First-principles data

According to DD-PBE0, H interstitial in amorphous In-Al-O (In:Al = 2:1) (mean value over the sites) (remark: a learned potential made the glass; not checked against measurements; some of its traps are shallow in r2SCAN, and may ionise in a larger cell) has a ΔE(hydride → OH beside 2 trapped e⁻, q = -1) of -0.44 eV.

According to DD-PBE0, amorphous indium silicon zinc oxide (In:Si:Zn = 3:1:2 in atomic ratio) with interstitial hydrogen (mean value over the sites) (remark: a learned potential made the glass; not checked against measurements; some of its traps are shallow in r2SCAN, and may ionise in a larger cell) has a ΔE(hydride → OH beside 2 trapped e⁻, q = -1) of -0.47 eV.

At the DD-PBE0 level, interstitial H in amorphous In-Al-Zn oxide (In:Al:Zn = 3:1:2) (mean over sites) (remark: a learned potential made the glass; not checked against measurements; some of its traps are shallow in r2SCAN, and may ionise in a larger cell) shows a ΔE(hydride → OH beside 2 trapped e⁻, q = -1) of -0.55 eV.